PET-OMAD-S (machine-learned potential) run on In2AlPSb2 in Pm, No. 6 finished: cell volume per atom = 29.3 Å3/atom